First-principles data

When Zn4TeO3 (space group P-43m) is calculated with PET-OMat-S (machine-learned potential), the E_mix (ref. ZnTe and ZnO, both F-43m) is 249.1 meV per atom.